crystal	space group	method	remark	highest phonon wavenumber at q = 0 (without LO–TO splitting) [1/cm]
Ni2FeTa	Amm2	EAM (force field)	without LO-TO splitting	284
BeHg2STe2	I-4m2	PBEsol	without LO-TO splitting	447
GaAl3SbAs3	P3m1	PBEsol	without LO-TO splitting	366
VHf6Sb2	P-62m	MACE-MPA-0 (machine-learned potential)	without LO-TO splitting	166